Computed values

When ZnCuMg (space group I4mm, tetragonal) is calculated with PET-OMAD-S (machine-learned potential) (remark: without LO-TO splitting), the highest-frequency Γ mode without LO–TO splitting is 265 cm⁻¹.

We ran HISS on AlAu (space group P2$_{1}$3, cubic) (on the lattice of PtAl) and found that its calculated bandgap is 0.00 eV. Experiment gives unstrained AlAu (monoclinic B31, P21/m) a band gap of 0 eV (metallic, no gap).